DFT-r2SCAN gives Tl₂WO₆ (P2/c) (remark: no self-trapped carrier was found) a self-trapping energy of the electron polaron of 0.00 eV. DFT-r2SCAN gives NaGdCd10O8S4 (P1) a K0 of 69 GPa. r2SCAN+rVV10 gives InSb₃S₆ (Cmc2₁) a calculated band gap of 1.60 eV. DFT-r2SCAN predicts that Mg9PdSi10P20 (P1) has a modulus of elasticity in shear of 34 GPa and a tensile modulus of 87 GPa. DFT-r2SCAN gives HfAl4C4 (P3m1) a volume per atom of 11.7 Å^3/atom. r2SCAN+U gives Ni₉V₂O₁₂ (C2/m) a formation energy per atom of -1.48 eV per atom. DFT-HSE06 gives CsKLi4Se2S (P4/nmm) a calculated band gap of 2.77 eV. DFT-r2SCAN predicts that the (221) facet of LiMg₃Cu₄Sb₄ (P4̄3m) has a surface formation energy of 1.04 J/m².